Q: What does rev-vdW-DF2 give for tetragonal WCaO$_{4}$?
A: The formation energy is -2.82 eV per atom.
In experiments on it, the formation enthalpy is -392.5 kcal/mol (298 K).

Q: What does DFT-PBE give for the Cs-Y-In compound CsY$_{4}$In$_{5}$ (space group P4/mmm, tetragonal)?
A: The density is 5.88 g/cm³, the energy above competing phases is 61 meV/atom, the cohesive energy is 3.30 eV/atom and the states at Fermi level is 0.54 per eV per atom.

Q: What does DFT-r2SCAN give for palladium antimonide (Pd$_{4}$Sb) (space group I4/m, tetragonal)?
A: The magnetic moment is 0.00 μB per atom.

Task: estimate the VASP (RPBE) result for Pd(111)-supported Pd$_{3}$Au with an applied strain of −0.2% at 60 °C.
Answer: d-band centre -1.53 eV, lowest exchange energy with the second layer 0.37 eV, CO adsorption energy -1.59 eV and CO coverage 0.50 ML

Task: estimate the DFT-r2SCAN result for NiIn2 (space group I4/mmm).
Answer: magnetic moment 0.00 μB per atom

Task: estimate the r2SCAN+rVV10 result for the (101) surface plane of tin phosphide (SnP) (space group I4mm, tetragonal).
Answer: surface energy 0.55 J/m²

Q: What does our DFT code (r2SCAN) give for GaSb–AlSb alloy (40% AlSb) doped with Be to 10^19.5 cm⁻³, grown at 450 °C, anion share 0.85 and a hydrogen partial pressure of 10^−3 bar, with a post-growth anneal at 350 °C?
A: The log10 of the holes per cm³ is 19.50, the log10 of the compensating charge per cm³ is 12.74, the log10 of the solubility per cm³ is 20.15 and the supersaturation is -0.248 eV.

Task: estimate the DFT-r2SCAN result for rock-salt AgBr (space group Fm-3m).
Answer: density 6.44 g/cm³, energy above competing phases -54 meV/atom and cohesive energy 2.56 eV/atom
When it is measured, the density is 6.47 g/cm³ (face centered cubic) and the cohesive energy is 2.55 eV per atom.